CuSrBaSb2 (Cmc2_1) by DFT (r2SCAN) (remark: without LO-TO splitting) -> top optical phonon 158 cm-1
Cd2Hg2Zn3Te7 (R3m) by hybrid DFT (HSE06) (remark: without LO-TO splitting) -> top optical phonon 190 cm-1
CuAg2GeS4 (I-4) by PET-OMat-S (machine-learned potential) (remark: without LO-TO splitting) -> top optical phonon 335 cm-1
SnTa2Mg (P4/mmm), using the MgZr2Sn cell parameters by rMS-RPBEl -> density of states within about 0.2 eV of the Fermi level 0.530 states/eV per atom, mean Fermi velocity 4.211 10⁵ m/s
P (phosphorus) (P2/m), uniaxial [010] strain of +1% by LDA (VWN) -> density of states within about 0.2 eV of the Fermi level 0.042 states/eV per atom
AgLaSe2 (P2/m) by DFT-LDA -> calculated smallest direct gap 1.688 eV
GaCsH4 (F-43m) by SCAN0 -> calculated smallest direct gap 6.736 eV
Zn3SSeTe (Cm), +3.38% shear deformation between [001] and [010] by r2SCAN+D3(BJ)-ATM -> static permittivity 9.7
MgMnPt2 (Pmmm) by DFT (PBEsol) -> density of states within about 0.4 eV of the Fermi level 0.395 states/eV per atom, shear modulus (Hill average) 74.07 GPa, Young's modulus (Hill average) 193.2 GPa, largest spin moment on one atom 3.860 μB, Poisson's ratio (Hill average) 0.304, longitudinal speed of sound in a polycrystal 4.461 km/s
Cu5Ag (R32) by DFT (r2SCAN) -> resistivity from phonons at 300 K (in the basal plane) 2.885 μΩ cm, resistivity from phonons at 300 K (along c) 3.140 μΩ cm, electron-phonon coupling constant λ 0.194, electrons' mean free path at 300 K 27.82 nm
NaBrCl2 (R-3m) by DFT (PBEsol) -> density 2.817 g/cm³, mean distance to the nearest neighbour 2.601 Å, lattice constant a 5.534 Å, mean distance from the Na site to its 8 nearest neighbours 3.272 Å
Mo3TaTi2 (P3m1) by DFT-LDA (remark: doubtful: it includes the strain energy of another functional's geometry) -> energy of formation -0.10 eV/atom